Compound  System  Method  Remark  BE(Ru 3d5/2) relative to the Fermi edge with single-line experimental calibration [eV]  ΔE$_{B}$(Ru 3d5/2) relative to the substrate line [eV]
clean Ru(0001) surface  surface Ru atom (bonded to 9 Ru, and to N of the adsorbate; 0.4 Å above the adsorbate-free surface's top heavy atom) beside reacted NF3 (split into N (on Ru) and 3 × F (on Ru)), surface coverage 0.99 nm⁻²  PBEsol ΔSCF on r2SCAN+rVV10 geometries  its lab check passed, but had no case like this; other products may be lower  280.87  0.88